When BiCoInLa₄ in No. 63 is calculated with r²SCAN, the ⟨q_Bader⟩(La) is 1.21 e, the ⟨q_Bader⟩(Co) is -1.33 e, the ⟨q_Bader⟩(In) is -1.77 e and the ⟨q_Bader⟩(Bi) is -1.73 e.
When RbK2Pb2F7 in C2/m is calculated with r²SCAN, the ⟨q_Bader⟩(Rb) is 0.91 e, the ⟨q_Bader⟩(K) is 0.90 e, the ⟨q_Bader⟩(Pb) is 1.55 e and the ⟨q_Bader⟩(F) is -0.83 e.
When Mo₄Nb₂Si₅ in No. 72 is calculated with r²SCAN, the ⟨q_Bader⟩(Nb) is 1.06 e, the ⟨q_Bader⟩(Mo) is 0.20 e and the ⟨q_Bader⟩(Si) is -0.58 e.
We ran r2SCAN+rVV10 on C₁₀H₈CdClN₃S in No. 2 and found that its ⟨q_Bader⟩(Cd) is 1.23 e, its ⟨q_Bader⟩(C) is 0.19 e, its ⟨q_Bader⟩(N) is -1.30 e, its ⟨q_Bader⟩(H) is 0.17 e, its ⟨q_Bader⟩(S) is 0.15 e and its ⟨q_Bader⟩(Cl) is -0.69 e.